* monoclinic Cd2 F6 Sr1 in C2/m, No. 12: r²SCAN electron effective mass 0.58 electron masses